{"formula": "RuRhP", "sg": "Pnma", "case": "(001) slab", "xc": "PET-MAD (on structures that it relaxed, not DFT)", "activation energy for dissociative chemisorption of H2O(g) (ML potential energies and geometries) [eV]": 0.00, "ΔE‡(H2O* dissociation, MLIP//MLIP) [eV]": 0.53}
{"formula": "TiP2", "sg": "Pnma", "case": "(210) slab", "xc": "PET-MAD (on structures that it relaxed, not DFT)", "activation energy for dissociative chemisorption of H2O(g) (ML potential energies and geometries) [eV]": 0.00, "ΔE‡(H2O* dissociation, MLIP//MLIP) [eV]": 0.57}